First-principles data

Within DFT-r2SCAN, a (10-12)-oriented Sr₃AsP₂ surface (P-62m) (remark: may be polar) is found to have a surface energy of 0.8 J/m2. Ti8TaV15O56 (R3) was studied in DFT-r2SCAN, where its density equals 2.95 g/cm³, its energy above competing phases equals 14 meV/atom and its cohesive energy equals 6.20 eV/atom. Ba₁₂CuRu₃O₂₈ (P1) was studied in DFT-r2SCAN (remark: the magnetic order is undecided), where its largest atomic moment equals 0.86 μB, its magnetisation equals 0.05 T and its lead of parallel spins over the best other order equals 1 meV per magnetic atom. NaHg2O2I (P6222) was studied in DD-r2SCANH with spin-orbit coupling, where its calculated band gap equals 3.0 eV.